First-principles data

CeCo4B4-type ErRh4B4
functional: GGA-PBE
mass per unit volume: 9.83 g/cm3
energy above the convex hull of competing phases: 9 meV/atom
DOS at EF: 0.49 per eV per atom

FeHf2O5 (space group Cmcm, orthorhombic)
functional: GGA-PBE
mass per unit volume: 7.45 g/cm3
energy above the convex hull of competing phases: 121 meV/atom
crystal binding energy relative to isolated atoms: 6.92 eV/atom

CaCdSi (space group Pnma, orthorhombic)
functional: r²SCAN+rVV10
mass per unit volume: 4.51 g/cm3
crystal binding energy relative to isolated atoms: 3.23 eV/atom
DOS at EF: 0.111 per eV per atom

NaCo2O4 (space group C2/m, monoclinic)
functional: r²SCAN
mass per unit volume: 4.62 g/cm3
energy above the convex hull of competing phases: 19 meV/atom
crystal binding energy relative to isolated atoms: 4.57 eV/atom
DOS at EF: 0.27 per eV per atom

MgCoAl2 (space group P4_2/mnm, tetragonal)
functional: GGA-PBE
mass per unit volume: 3.50 g/cm3
energy above the convex hull of competing phases: 80 meV/atom
crystal binding energy relative to isolated atoms: 3.63 eV/atom
DOS at EF: 0.43 per eV per atom

AuI2Br (space group C2/m, monoclinic)
functional: r²SCAN+rVV10
mass per unit volume: 5.82 g/cm3
energy above the convex hull of competing phases: 74 meV/atom
crystal binding energy relative to isolated atoms: 2.03 eV/atom
DOS at EF: 0.47 per eV per atom

2H-MoTe2 (space group P6_3/mmc, hexagonal)
functional: r²SCAN+D4
mass per unit volume: 7.51 g/cm3
energy above the convex hull of competing phases: -80 meV/atom
experimental value: density = 7.7 g/cm³ (hexagonal, 298 K)

Cd2(CN2)Br2 (space group C2/m, monoclinic)
functional: r²SCAN
mass per unit volume: 4.87 g/cm3
energy above the convex hull of competing phases: 52 meV/atom
crystal binding energy relative to isolated atoms: 3.56 eV/atom